Calculated properties

Ni3Pt3CoMn (Pmmm), (2,2) superlattice
functional: revPBE
remark: doubtful: it includes the strain energy of another functional's geometry
E_f: -0.16 eV per atom

orthorhombic silicon(IV) sulfide
functional: MACE-MPA-0+D3(BJ) (machine-learned potential)
E_f: -0.75 eV per atom
experiment: formation enthalpy -250.6 kJ/mol (298 K)

SnZrSr2O6 (P4/mmm)
functional: rigid-ion Morse (force field)
volume: 13.9 Å³/atom

SnPb5S6 (C2/m)
functional: PBEsol
volume: 25.3 Å³/atom